{"compound": "a-InGaZnO4 at a low density of 5.24 g/cm³", "system": "nearest metal to an H on metal at an O vacancy holding one H (charge +1)", "method": "r2SCAN", "remark": "such values missed their lab check; a learned potential made the glass; some sites aren't minima in HSE06; some sites include a lasting rearrangement of the glass", "maximum magnitude of C_Q(⁷¹Ga) over 13 such Ga sites [MHz]": 23.6, "1σ scatter in the magnitude of C_Q(⁷¹Ga) over 13 sites occupied by Ga [MHz]": 5.2}